First-principles data

r2SCAN + SOC run on Sr3MoO6 (C2/m, #12), free holes finished: thermoelectric power (TEP) at 900 K with doping of 1e+18 per cubic centimetre = 855 uV/K, thermoelectric power (TEP) at 900 K with doping of 1e+19 per cubic centimetre = 657 uV/K, thermoelectric power (TEP) at 900 K with doping of 1e+20 per cubic centimetre = 459 uV/K, thermoelectric power (TEP) at 900 K with doping of 1e+21 per cubic centimetre = 267 uV/K
r2SCAN + SOC run on In2Sn2O7 (Fd-3m, #227) (remark: The undoped crystal's own electrons and holes change the coefficient by 10 μV/K or more up to 10¹⁸ per cm³ at 900 K, and the second set's often at heavier doping and lower temperature too. Those values hang on the gap, and on giving electrons and holes the same relaxation time. r2SCAN usually makes a gap too narrow. HSE06 gives these bands a gap of 1.96 eV) finished: intrinsic carrier concentration at 600 K = 1.5e+15 per cm³, intrinsic carrier concentration at 900 K = 1e+17 per cm³
r²SCAN run on Mn2IrS4 (P4122, #91) finished: Mn phonon band center = 176 cm⁻¹, Ir phonon band center = 143 cm⁻¹, S phonon band center = 276 cm⁻¹
HSE06 + SOC run on AgCuZnSnTe4 (I-4, #82) finished: σa/τ (undoped, 300 K) = 0.0085 ×10¹⁸ per Ω m s, σa/τ (undoped, 600 K) = 0.32 ×10¹⁸ per Ω m s, σa/τ (undoped, 900 K) = 1.4 ×10¹⁸ per Ω m s, relaxation-time-normalized electrical conductivity of the undoped crystal parallel to the c axis at 300 K = 0.0072 ×10¹⁸ per Ω m s, relaxation-time-normalized electrical conductivity of the undoped crystal parallel to the c axis at 600 K = 0.26 ×10¹⁸ per Ω m s, relaxation-time-normalized electrical conductivity of the undoped crystal parallel to the c axis at 900 K = 1.1 ×10¹⁸ per Ω m s